Calculated properties

## low quartz (O2Si), As substitutional on Si, net spin 0 μB at charge +1 and 1 μB at charge 0
HISS results
remark: one charge is never the lowest (negative U); other motions may carry the capture; such barriers missed their lab check, and real ones can be far lower
Marcus capture barrier (electron capture at charge +1): 0.04 eV

## 4H-CSi, Au substitutional on Si, on the hexagonal site of Si, net spin 3 μB at charge 0 and 2 μB at charge -1
r2SCAN results
remark: such barriers missed their lab check, and real ones can be far lower
Marcus capture barrier (electron capture at charge 0): 1.25 eV
classical capture barrier from the configuration-coordinate curves (hole capture at charge -1): 1.13 eV
Marcus capture barrier (hole capture at charge -1): 1.02 eV

## monoclinic HfO2 [No. 14], Cu substitutional on Hf, net spin 2 μB at charge -1 and 1 μB at charge -2, in a metastable form at charge -2
r2SCAN results
remark: the spin is unsure; the host also self-traps holes; such barriers missed their lab check, and real ones can be far lower
Marcus capture barrier (hole capture at charge -2): 0.15 eV

## corundum (Al2O3), interstitial Co, net spin 0 μB at charge -1 and 1 μB at charge -2
HISS results
remark: a lower electronic state was found; the carrier changes its orbital on the way; one vibration describes it poorly; from an extrapolated curve; such barriers missed their lab check, and real ones can be far lower
Marcus capture barrier (electron capture at charge -1): 0.40 eV

## m-O2Zr, Rh substitutional on Zr, net spin 1 μB at charge 0 and 0 μB at charge -1
HSE06 results
remark: the host also self-traps holes; such barriers missed their lab check, and real ones can be far lower
Marcus capture barrier (hole capture at charge -1): 0.30 eV

## GaN, complex of a Sn substitutional on Ga and the N vacancy, net spin 0 μB at charge +2 and 1 μB at charge +1
DD-r²SCAN results
remark: such barriers missed their lab check, and real ones can be far lower
Marcus capture barrier (electron capture at charge +2): 0.02 eV
classical capture barrier from the configuration-coordinate curves (hole capture at charge +1): 1.44 eV
Marcus capture barrier (hole capture at charge +1): 1.39 eV

## diamond cubic Si [Fd-3m], Sn on Si's site next to a vacancy of Si, net spin 1 μB at charge +1 and 2 μB at charge 0
DD-r²SCAN results
remark: it has rearranged away from the named sites; the spin is unsure; such barriers missed their lab check, and real ones can be far lower
Marcus capture barrier (hole capture at charge 0): 0.22 eV

## monoclinic Ga2O3, interstitial C, net spin 1 μB at charge -1 and 0 μB at charge -2
DD-r²SCAN results
remark: the host also self-traps holes; such barriers missed their lab check, and real ones can be far lower
Marcus capture barrier (hole capture at charge -2): 1.99 eV

## HfO4Si [No. 141], Si vacancy, net spin 1 μB at charge -3 and 0 μB at charge -4, in a metastable form at charge -4
r2SCAN results
remark: one charge is never the lowest (negative U); other motions may carry the capture; the carrier moves to other atoms on the way, and a lower barrier may exist; such barriers missed their lab check, and real ones can be far lower
Marcus capture barrier (hole capture at charge -4): 0.19 eV

## GaInO4Zn [No. 10], complex of a Si substitutional on Ga and the O vacancy, with its cations ordered, on the O site with 1 Ga + 3 In neighbours at a mean 2.15 Å, net spin 1 μB at charge +2 and 0 μB at charge +1, in a metastable form at charge +1
DD-r²SCAN results
remark: one charge is never the lowest (negative U); the pair isn't bound at some charges; such barriers missed their lab check, and real ones can be far lower
Marcus capture barrier (electron capture at charge +2): 0.00 eV
classical capture barrier from the configuration-coordinate curves (hole capture at charge +1): 1.30 eV
Marcus capture barrier (hole capture at charge +1): 1.68 eV

## ordered Hf0.5Zr0.5O2 [No. 7], Mn substitutional on Hf, net spin 4 μB at charge -1 and 5 μB at charge -2
HISS results
remark: the host also self-traps holes; such barriers missed their lab check, and real ones can be far lower
Marcus capture barrier (hole capture at charge -2): 0.32 eV

## beta-N4Si3, Si self-interstitial, net spin 0 μB at charge 0 and 1 μB at charge -1
r2SCAN results
remark: the spin is unsure; a lower electronic state was found; one vibration describes it poorly; such barriers missed their lab check, and real ones can be far lower
Marcus capture barrier (electron capture at charge 0): 0.02 eV
Marcus capture barrier (hole capture at charge -1): 0.75 eV

## wurtzite AlN [P63mc], B on Al's site, net spin 1 μB at charge +1 and 0 μB at charge 0
HISS results
remark: the carrier changes its orbital on the way; from an extrapolated curve; such barriers missed their lab check, and real ones can be far lower
Marcus capture barrier (electron capture at charge +1): 1.67 eV
classical capture barrier from the configuration-coordinate curves (hole capture at charge 0): 0.23 eV
Marcus capture barrier (hole capture at charge 0): 0.07 eV

## zinc-blende Si0.5Ge0.5, interstitial H, an ordered alloy, net spin 0 μB at charge +1 and 1 μB at charge 0, in a metastable form at charge 0
DD-r²SCAN results
remark: one charge is never the lowest (negative U); such barriers missed their lab check, and real ones can be far lower
Marcus capture barrier (electron capture at charge +1): 0.28 eV
classical capture barrier from the configuration-coordinate curves (hole capture at charge 0): 1.52 eV
Marcus capture barrier (hole capture at charge 0): 1.90 eV

## Ge, Bi–vacancy pair, net spin 1 μB at charge 0 and 2 μB at charge -1
HSE06 results
remark: the spin is unsure; depends on the cell's size; such barriers missed their lab check, and real ones can be far lower
Marcus capture barrier (hole capture at charge -1): 0.45 eV

## GaP, O substitutional on P, net spin 0 μB at charge +1 and 1 μB at charge 0
HSE06 results
remark: other motions may carry the capture; this level is far from its measurements; such barriers missed their lab check, and real ones can be far lower
Marcus capture barrier (electron capture at charge +1): 0.17 eV